DFT results

## Si, Mn interstitial defect, charge +1, spin 2, about C3v symmetry, nucleus: Si with 4 Si at 2.34 to 2.35 Å, 4.81 Å from the atom with the most spin, mean of 3 alike
r2SCAN on HSE06 geometries results
integrated spin magnetization in the atom's Voronoi volume: 0.018 electrons